formula  space group  method  result
TmPd2Ge  Pnma, orthorhombic  r²SCAN  5d-projected local density of states at the Fermi level per eV per thulium atom 0.35; 4d-projected local density of states at the Fermi level per eV per palladium atom 0.14; 4s-projected local density of states at the Fermi level per eV per germanium atom 0.016; 4p-projected local density of states at the Fermi level per eV per germanium atom 0.31
Hf3Pt12Al  P4/mmm  r²SCAN  5d-projected local density of states at the Fermi level per eV per hafnium atom 0.059; 5d-projected local density of states at the Fermi level per eV per platinum atom 0.33; 3p-projected local density of states at the Fermi level per eV per aluminum atom 0.072
Au5Al2  C2/c, monoclinic  r²SCAN  5d-projected local density of states at the Fermi level per eV per gold atom 0.076; 3p-projected local density of states at the Fermi level per eV per aluminum atom 0.35
CeNi2P2  I4/mmm  r²SCAN  5d-projected local density of states at the Fermi level per eV per cerium atom 0.26; 4f-projected local density of states at the Fermi level per eV per cerium atom 0.97; 3d-projected local density of states at the Fermi level per eV per nickel atom 0.33; 3p-projected local density of states at the Fermi level per eV per phosphorus atom 0.16
MnRhIrAl  F-43m, cubic  r²SCAN  3d-projected local density of states at the Fermi level per eV per manganese atom 0.34; 4d-projected local density of states at the Fermi level per eV per rhodium atom 0.60; 5d-projected local density of states at the Fermi level per eV per iridium atom 0.60; 3p-projected local density of states at the Fermi level per eV per aluminum atom 0.12
La5Mg4Ag4  I4/m, tetragonal  r²SCAN  5d-projected local density of states at the Fermi level per eV per lanthanum atom 1.73; 4f-projected local density of states at the Fermi level per eV per lanthanum atom 0.15; 4d-projected local density of states at the Fermi level per eV per silver atom 0.058
La3Cu3In  Cmcm  r²SCAN  5d-projected local density of states at the Fermi level per eV per lanthanum atom 1.26; 4f-projected local density of states at the Fermi level per eV per lanthanum atom 0.13; 3d-projected local density of states at the Fermi level per eV per copper atom 0.10; 5s-projected local density of states at the Fermi level per eV per indium atom 0.039; 5p-projected local density of states at the Fermi level per eV per indium atom 0.67
CaLa2Sc2In5  P4/mbm, tetragonal  r²SCAN  3d-projected local density of states at the Fermi level per eV per calcium atom 0.33; 5d-projected local density of states at the Fermi level per eV per lanthanum atom 0.74; 4f-projected local density of states at the Fermi level per eV per lanthanum atom 0.16; 3d-projected local density of states at the Fermi level per eV per scandium atom 0.98; 5s-projected local density of states at the Fermi level per eV per indium atom 0.049; 5p-projected local density of states at the Fermi level per eV per indium atom 0.44
Sc4Pt7Ga6  Im-3m, cubic  r²SCAN  3d-projected local density of states at the Fermi level per eV per scandium atom 0.54; 5d-projected local density of states at the Fermi level per eV per platinum atom 0.11; 4s-projected local density of states at the Fermi level per eV per gallium atom 0.022; 4p-projected local density of states at the Fermi level per eV per gallium atom 0.18
Ta5V5Si6  Amm2, orthorhombic  r²SCAN  5d-projected local density of states at the Fermi level per eV per tantalum atom 0.73; 3d-projected local density of states at the Fermi level per eV per vanadium atom 0.76; 3p-projected local density of states at the Fermi level per eV per silicon atom 0.068
La2Pd6Ga  P-3m1  r²SCAN  5d-projected local density of states at the Fermi level per eV per lanthanum atom 0.28; 4f-projected local density of states at the Fermi level per eV per lanthanum atom 0.042; 4d-projected local density of states at the Fermi level per eV per palladium atom 0.091; 4s-projected local density of states at the Fermi level per eV per gallium atom 0.026; 4p-projected local density of states at the Fermi level per eV per gallium atom 0.38
Ir4Pt  Immm, orthorhombic  r²SCAN  5d-projected local density of states at the Fermi level per eV per iridium atom 0.95; 5d-projected local density of states at the Fermi level per eV per platinum atom 0.85
Rh2TiIn  I4/mmm, tetragonal  r²SCAN  4d-projected local density of states at the Fermi level per eV per rhodium atom 0.25; 3d-projected local density of states at the Fermi level per eV per titanium atom 0.49; 5s-projected local density of states at the Fermi level per eV per indium atom 0.013; 5p-projected local density of states at the Fermi level per eV per indium atom 0.17
MnGeO  Cm, monoclinic  r²SCAN  3d-projected local density of states at the Fermi level per eV per manganese atom 0.22; 4s-projected local density of states at the Fermi level per eV per germanium atom 0.064; 4p-projected local density of states at the Fermi level per eV per germanium atom 0.35; 2p-projected local density of states at the Fermi level per eV per oxygen atom 0.082
CaAuSn  Imm2, orthorhombic  r²SCAN  3d-projected local density of states at the Fermi level per eV per calcium atom 0.36; 5d-projected local density of states at the Fermi level per eV per gold atom 0.045; 5s-projected local density of states at the Fermi level per eV per tin atom 0.030; 5p-projected local density of states at the Fermi level per eV per tin atom 0.26
Mg7Al10  R-3m, rhombohedral  r²SCAN  3p-projected local density of states at the Fermi level per eV per aluminum atom 0.32